Crystal  Space group  Functional  Remark  E_f [eV per atom]
cubic cesium lead zinc fluoride (Cs2PbZnF6)  Fm-3m  optB88-vdW  -  -2.82
triclinic HgGa2SeTe3  P1  HSE06  -  -0.46
cubic intermetallic LuAl  Pm-3m  PBEsol  -  -0.39
rhombohedral Ga7P4As3  R3m  HSE06  doubtful: it includes the strain energy of another functional's geometry  -0.49
hexagonal zirconium niobium arsenide (ZrNbAs2)  P-6m2  PBEsol  -  -0.85
trigonal intermetallic YLa  P-3m1  r2SCAN  -  0.02
LaYAgZn  P4mm  SCAN+rVV10  doubtful: the cell isn't fully relaxed  -0.38
monoclinic Sc3Se2Te2  C2/m  SevenNet-l3i5 (machine-learned potential)  -  -1.49
In5AlAs3Bi3  P3m1  PET-MAD-S 1.6 (machine-learned potential)  -  -0.20
rhombohedral copper germanide (Cu5Ge)  R32  r²SCAN+SOC  -  0.01
tetragonal intermetallic HfTi2Hg3  P4/mmm  vdW-DF3-opt2  -  -0.04
orthorhombic Hf2Ta2C3N  Pmmm  PET-OMAD-S (machine-learned potential)  -  -1.07
monoclinic ordered Cu2SiTe2.5S0.5  Cm  HSE06  -  -0.20
tetragonal intermetallic ScPt8  I4/mmm  rev-vdW-DF2  doubtful: it includes the strain energy of another functional's geometry  -0.50
ZrTiVN3  Imm2  PBEsol  -  -1.60
tetragonal Ca3SbBr2Cl  P4/mmm  PBEsol  -  -1.84
cubic Be4Te3O  P-43m  rMS-RPBEl  -  -0.57
triclinic GePb3SiC4Sn  P1  AM05+SOC  doubtful: it includes the strain energy of another functional's geometry  0.98
tetragonal ordered NaIn0.5Ga0.5Se2  I-42m  PBEsol  -  -0.76
RuIr3  Cmmm  HSE06  doubtful: it includes the strain energy of another functional's geometry  -0.02
orthorhombic ordered RbAuSe1.5S0.5  Amm2  optB88-vdW  doubtful: it includes the strain energy of another functional's geometry  -0.65
tetragonal yttrium gold phosphide (YAuP2)  I-4m2  SevenNet-0 (machine-learned potential)  -  -0.79
monoclinic ordered Ga0.8Al0.2As0.4Sb0.6  Cm  r2SCAN  -  -0.32
monoclinic intermetallic TiTaAl2  P2/m  LDA  doubtful: it includes the strain energy of another functional's geometry  -0.12